DFT results

## As₂CuLaMg (P3m1, #156)
PBEsol results
CBM effective mass: 0.44 m_0

## Rb2MgFeH6 (P-3m1)
PBEsol results
CBM effective mass: 1.56 m_0

## InGa3BP5 (R3m)
r2SCAN results
CBM effective mass: 0.20 m_0

## CuSSbTe (C2/m, #12)
r²SCAN+D3(BJ) results
CBM effective mass: 0.10 m_0

## Cl₃IPdRb₂ (Amm2, #38)
rVV10 results
CBM effective mass: 0.85 m_0

## O₄SrY₂ (Fd3̄m, #227)
LAK results
CBM effective mass: 0.46 m_0

## RhYZn₄ (F4̄3m, #216)
PBEsol results
CBM effective mass: 0.81 m_0

## Cd5HgS2Se4 (P1)
r2SCAN results
CBM effective mass: 0.09 m_0